First-principles data

bare Ta(110) surface, ordered monolayer of the thiol C11H22S (R-SH → RS* + ½ H2, R = undec-10-enyl), 3.72 molecules/nm², 2 per cell by optB88-vdW on rev-vdW-DF2 geometries (remark: not checked against measurements; noisy by about 0.05 eV) -> bare-substrate work function 4.98 eV
bare Nb(110), ordered monolayer of the carboxylic acid C11H5F17O2 (R-COOH → RCOO* + ½ H2, R = 1H,1H,2H,2H-perfluorodecyl), 2.61 molecules per nm², 1 per cell by optB88-vdW on rev-vdW-DF2 geometries (remark: not checked against measurements; noisy by about 0.05 eV) -> bare-substrate work function 4.71 eV
bare Ir(111) surface, ordered monolayer of the phosphonic acid C2H7O3P (R-PO(OH)2 → RPO3H* + ½ H2, R = ethyl), 4.49 molecules/nm², 2 per cell by BEEF-vdW on rev-vdW-DF2 geometries (remark: not checked against measurements) -> bare-substrate work function 5.72 eV